Computed values

baddeleyite-type hafnia, indium-lutetium pair (In_Hf–Lu_Hf), spin state with total moment 0 μB for defect charge 0 and 1 μB for defect charge -1 by HISS + one-dimensional multiphonon theory with HSE06 coupling (remark: one charge is never the lowest (negative U); the carrier changes its orbital on the way; one vibration describes it poorly; the host also self-traps holes; other routes probably dominate; such values missed their lab check badly, and real capture can be far faster) => hole capture cross section by direct multiphonon emission at room temperature for the defect in charge state -1 7.8e-21 cm²
4H-silicon carbide, gallium-hydrogen pair (Ga_Si–Hᵢ), Si_k site, net magnetic moment 1 μB when the charge is -1 and 0 μB when it is -2 by HISS + one-dimensional multiphonon theory with HSE06 coupling (remark: one charge is never the lowest (negative U); the pair isn't bound at some charges; from an extrapolated curve; other routes probably dominate; such values missed their lab check badly, and real capture can be far faster) => hole capture cross section by direct multiphonon emission at room temperature for the defect in charge state -2 2.9e-18 cm²
monoclinic zirconium dioxide (space group P2₁/c), substitutional silver impurity at the zirconium site (Ag_Zr), spin-polarized, total moment 1 μB at charge state +2 and 0 μB at charge state +1, not the lowest-energy structure but a metastable one at charge state +1 by HISS + one-dimensional multiphonon theory with HSE06 coupling (remark: the same atoms are lower as another defect; the host also self-traps holes; such values missed their lab check badly, and real capture can be far faster) => hole capture cross section by direct multiphonon emission at room temperature for the defect in charge state +1 1.7e-18 cm²